Sc2(SeO3)2(SeO4) in P21/c, self-trapped electron
functional: r²SCAN
energy gain of the trapped state over the delocalized state: 1.77 eV
depth of the level below the bottom of the conduction band: 3.82 eV
lattice distortion energy: 2.05 eV
barrier height for site-to-site hopping: 1.03 eV